First-principles data

When V3B2 (vanadium boride) [P4/mbm, No. 127] is calculated with r²SCAN, the surface energy of the lowest termination of the easiest face at the B-rich limit is 3.49 J/m² and the work function of the lowest termination of the easiest face at the B-rich limit is 4.52 eV.

We ran r²SCAN on HfNb2B4 (hafnium niobium boride) [Immm, No. 71] and found that its surface energy of the lowest termination of the easiest face at the B-rich limit is 3.38 J/m².

When Nb3B2 (niobium boride) [P4/mbm, No. 127] is calculated with r²SCAN, the surface energy of the lowest termination of the easiest face at the B-rich limit is 2.95 J/m².

When NiRh3B3 (nickel rhodium boride) [R-3, No. 148] is calculated with r²SCAN, the surface energy of the lowest termination of the easiest face at the B-rich limit is 1.76 J/m² and the work function of the lowest termination of the easiest face at the B-rich limit is 4.98 eV.

When Rh3BSb [P-1, No. 2] is calculated with r²SCAN, the surface energy of the lowest termination of the easiest face at the B-rich limit is 0.65 J/m² and the work function of the lowest termination of the easiest face where B is richest is 4.57 eV.

When Sc2TiIr5B2 [P4/mbm] is calculated with r²SCAN, the surface energy of the lowest termination of the easiest face at the B-rich limit is 2.17 J/m² and the work function of the lowest termination of the easiest face at the B-rich limit is 3.84 eV.

We ran r²SCAN on TiWB [C2/m] (rich: B) and found that its surface energy of the lowest termination of the easiest face at the B-rich limit is 2.84 J/m².

When Ta2B (ditantalum boride) [I4/m, No. 87] is calculated with r²SCAN, the surface energy of the lowest termination of the easiest face at the B-rich limit is 2.82 J/m² and the work function of the lowest termination of the easiest face at the B-rich limit is 4.93 eV.

We ran r²SCAN on CaB6 [Pm-3m] and found that its surface energy of the lowest termination of the easiest face at the B-rich limit is 2.09 J/m² and its work function of the lowest termination of the easiest face at the B-rich limit is 4.65 eV.

When Hf3B2 (hafnium boride) [P4/mbm, No. 127] is calculated with r²SCAN, the surface energy of the lowest termination of the easiest face at the B-rich limit is 1.81 J/m² and the work function of the lowest termination of the easiest face at the B-rich limit is 3.43 eV.

When Rh3SnB [I4/mcm] (rich: B) is calculated with r²SCAN, the surface energy of the lowest termination of the easiest face at the B-rich limit is 1.15 J/m² and the work function of the lowest termination of the easiest face where B is richest is 4.34 eV.

When CrB-type tantalum monoboride is calculated with r²SCAN, the surface energy of the lowest termination of the easiest face at the B-rich limit is 3.36 J/m² and the work function of the lowest termination of the easiest face at the B-rich limit is 4.85 eV.